Crystal; Symmetry; Method; Remark; E_form [eV/atom]; experiment
rhombohedral Nb2Ta2HfSi5; R3m, no. 160; AM05; doubtful: it includes the strain energy of another functional's geometry; -0.27; -
wurtzite InSb; -; PBE; -; -0.11; InSb (cubic, F-43m): formation enthalpy -30.5 kJ/mol (298 K)
cubic ordered Ba0.5Sr0.5TiO3; Fm-3m, no. 225; LAK; doubtful: it includes the strain energy of another functional's geometry; -3.47; -
hexagonal HgSnSe2; P-6m2, no. 187; rev-vdW-DF2; -; -0.09; -
cubic NbFeCaBaO6; F-43m, no. 216; r2SCAN; doubtful: it includes the strain energy of another functional's geometry; -2.76; -
orthorhombic SnHf3O8; Amm2, no. 38; BLYP; -; -3.17; -
orthorhombic VHfN2; Pmmm, no. 47; PBE; -; -1.36; -
hexagonal AlGa2Sb3; P6_3mc, no. 186; PBE+D4; -; -0.09; -
orthorhombic Co3RuSi8; Cmmm, no. 65; PBEsol; doubtful: it includes the strain energy of another functional's geometry; -0.49; -
monoclinic HfSn2GeP4; Cm, no. 8; r2SCAN; -; -0.10; -
trigonal GaIn2NAs2; P3m1, no. 156; r2SCAN; doubtful: it includes the strain energy of another functional's geometry; -0.19; -
tetragonal MgSrBr4; P4/mmm, no. 123; PBE; -; -1.70; -